Calculated properties

| Formula | Space group | Theory | Compression modulus [GPa] |
|---|---|---|---|
| Ga$_{5}$Ag$_{2}$Ba | No. 71 | r2SCAN | 59 |